r²SCAN run on TlAg2PdF8 in Cmmm, orthorhombic finished: sizes of spin moments (with spin-orbit coupling, Pd) = 0.69 μB
r2SCAN+U run on BaZnMn2F8 in P2/m, monoclinic finished: electron mass (at 7° from the normal to the ab plane) = 0.51 m_e, electron mass (along b) = 0.53 m_e, electron mass (at 7° from a) = 0.57 m_e
r²SCAN run on V3MnRu2 in P4/mmm, tetragonal finished: interband ε2 (3 eV) = 31, interband ε2 (5 eV) = 12
r²SCAN run on Mn3NiRh12 in P4/mmm, tetragonal finished: magnetisation = 0.051 T, spin polarisation at Fermi level = 21 %
r2SCAN+rVV10 run on V2MoO8 in Cmm2, orthorhombic finished: electrons per atom (filled shells, V 3d) = 2.9, band centre from the valence band top (filled shells, V 3d) = -3.51 eV, electrons per atom (filled shells, Mo 4d) = 3.3, band centre from the valence band top (filled shells, Mo 4d) = -4.86 eV, electrons per atom (filled shells, O 2p) = 4.7, band centre from the valence band top (filled shells, O 2p) = -2.72 eV
r²SCAN run on Ca2Au4GaAl3 in P-4m2 finished: interband ε2 (0.5 eV) = 96, interband ε2 (0.75 eV) = 71, interband ε2 (1 eV) = 43, interband ε2 (1.25 eV) = 25, interband ε2 (1.5 eV) = 21, interband ε2 (2 eV) = 15
r2SCAN+rVV10 run on VO(S2O7)(SO4) in P-1, triclinic finished: mean Bader basin volume (V) = 6.7 Å³, mean Bader basin volume (S) = 3.7 Å³, mean Bader basin volume (O) = 15.0 Å³
r²SCAN run on ScZrPd14 in P4/mmm, tetragonal finished: states at the Fermi level per eV per atom of its element (Sc 3d) = 0.27, states at the Fermi level per eV per atom of its element (Zr 4d) = 0.35, states at the Fermi level per eV per atom of its element (Pd 4d) = 0.80